At the ωB97M-V/SMD//B3LYP-D4 level, TS1 for Sc–N cleavage by H3PO4 in the ScN cluster model Sc(OH)F(H2O)-NHSc(OH)2(H2O) in aqueous solution (3 further explicit waters, etchant at 1 mol/L, a path on which the metal first binds the new group; at this point: Sc-O forms) shows a Wiberg bond order between the central Sc and the leaving N of 0.49, a central Sc atomic charge (IAO) of 1.45 e, an IAO atomic charge on the departing N atom of -1.00 e and a WBI(Sc–O, forming) of 0.09.